When Ge substituting for Sn in SnSiO4 (space group P-421m) (1 in 4) is calculated with PBEsol, the lattice constant a is 4.439 Å, the lattice constant c is 5.848 Å, the mean distance from the doped site to its 6 nearest neighbours is 1.921 Å and the change in volume per atom is -3.089 %. We ran WC on an atomically thin sheet of Hf2S3Se and found that its ionization potential is 6.06 eV. When orthorhombic Mo3W2Nb (space group Cmm2) is calculated with PBE, the bulk modulus is 258 GPa. We ran PBE on the (11-20) surface of Cd3Zn2S3Se2 (space group R3m) (8.1 Å film) (remark: doubtful: it includes the strain energy of another functional's geometry) and found that its surface energy is 0.31 J/m². When a (11-20) slab of hexagonal Fe3Mn (space group P-6m2) (7.3 Å film) is calculated with PBEsol (remark: doubtful), the work function is 4.55 eV. When an atomically thin sheet of α-germanium monoselenide (1 layer) is calculated with RPBE (remark: doubtful), the hole mass (harmonic mean over directions) is 0.184 m_e. We ran r2SCAN on Zn(Ag) in monoclinic Al5Ag (space group C2/m) (1 in 6) and found that its lattice constant a is 14.71 Å, its lattice constant b is 2.883 Å, its lattice constant c is 4.806 Å, its mean distance from the doped site to its 12 nearest neighbours is 2.825 Å and its change in volume per atom is -0.489 %. When a (11-20) slab of rhombohedral Sn2Pb3S4Se (space group R3m) (4.2 Å film) is calculated with WC, the electron affinity is 3.14 eV. We ran PBEsol on YAlSi (space group Cmcm) and found that its density of states within about 0.2 eV of the Fermi level is 0.281 states/eV per atom. When neutral Vac(Ti) in rhombohedral TiZrC2 (space group R-3m) (28-atom cell) is calculated with PBEsol, the mean outward shift of the defect site's first shell of neighbours is 0.108 Å and the largest shift of a host atom is 0.115 Å. We ran r2SCAN on the (100) surface of Si3C2Ge (space group I-4m2) (8.2 Å film) and found that its work function is 4.57 eV. We ran PBE+D3(BJ) on neutral Vac(W) (site 2 of 3) in hexagonal W2S3Se (space group P-6m2) (36-atom cell) and found that its mean outward shift of the defect site's first shell of neighbours is -0.033 Å and its largest shift of a host atom is 0.137 Å.